{"formula": "AgGaMg2Te4(001) surface", "sg": "I-42m", "case": "terminated by half a plane of Mg, with 2 Te beneath", "xc": "r²SCAN+rVV10", "energy of occupied surface states above the valence band maximum [eV]": 0.37, "isotropic surface stress f (tensile positive) [N/m]": 0.2}
{"formula": "AlHO4Si(10-2) surface", "sg": "P2_1/c", "case": "O-terminated, with O and SiH beneath", "xc": "r²SCAN", "energy of occupied surface states above the valence band maximum [eV]": 0.25, "energy of the lowest unoccupied surface state below the CBM [eV]": 0.71, "isotropic surface stress f (tensile positive) [N/m]": -1.4}
{"formula": "F6GePd(10-11) surface", "sg": "R-3", "case": "terminated by half a plane of Pd, with F beneath", "xc": "r²SCAN", "energy of occupied surface states above the valence band maximum [eV]": 0.95, "energy of the lowest unoccupied surface state below the CBM [eV]": 0.41, "isotropic surface stress f (tensile positive) [N/m]": -0.8}
{"formula": "Ag2Cr2GeS6(010) surface", "sg": "C2/m", "case": "terminated by half a plane of GeS2, with AgCr beneath", "xc": "r²SCAN", "energy of occupied surface states above the valence band maximum [eV]": 0.33, "energy of the lowest unoccupied surface state below the CBM [eV]": 0.18, "isotropic surface stress f (tensile positive) [N/m]": 0.2}
{"formula": "Zn2SnGeN4", "sg": "Pmn21", "case": "(110) surface, ending in Sn over N", "xc": "r²SCAN", "energy of occupied surface states above the valence band maximum [eV]": 0.15, "energy of the lowest unoccupied surface state below the CBM [eV]": 0.19, "isotropic surface stress f (tensile positive) [N/m]": -0.5}
{"formula": "C10H18O4Sn2", "sg": "P-1", "case": "(100) surface, ending in H (out of H3C2O2) over H2C (out of H3C), H, C, Sn, 2 H, H (out of H3C), H4O, C, H3C, H2C2O2 (out of H3C2O2) and C", "xc": "r²SCAN+rVV10", "energy of occupied surface states above the valence band maximum [eV]": 0.43, "energy of the lowest unoccupied surface state below the CBM [eV]": 0.37, "isotropic surface stress f (tensile positive) [N/m]": 0.0}
{"formula": "octalithium silicate (Li8SiO6)", "sg": "P6_3cm", "case": "(21-30) surface plane, terminated by LiO (out of Li2O), with LiO (out of Li2O), Li (out of Li2O), Li3O3, Li (out of Li2O) and Li beneath", "xc": "r²SCAN", "energy of occupied surface states above the valence band maximum [eV]": 0.55, "energy of the lowest unoccupied surface state below the CBM [eV]": 1.85, "isotropic surface stress f (tensile positive) [N/m]": 0.6}
{"formula": "half-Heusler GePtTi(110) surface", "sg": "F-43m", "case": "GePtTi-terminated, with GePtTi beneath", "xc": "r²SCAN", "energy of occupied surface states above the valence band maximum [eV]": 0.23, "energy of the lowest unoccupied surface state below the CBM [eV]": 0.62, "isotropic surface stress f (tensile positive) [N/m]": 1.5}